Task: estimate the r2SCAN on r2SCAN+rVV10 geometries result for a C atom (in C4H10AlO; bonded to 3 H and Al) of reacted AlMe2(OiPr) (split into C4H10AlO (on O) and CH3 (on Si)) on amorphous SiO2 with 4.1 OH per nm² (coverage 0.69 per nm²) (remark: one small patch, and a learned potential made the glass; the surface is metastable, as it has a lower form; other products may be lower).
Answer: Q_Bader of C (ground state) -0.78 e, C Bader charge (core-hole state, incl. hole charge) -1.42 e and core-hole-induced increase in the adsorbate's Bader electron count (overestimates CT) 0.11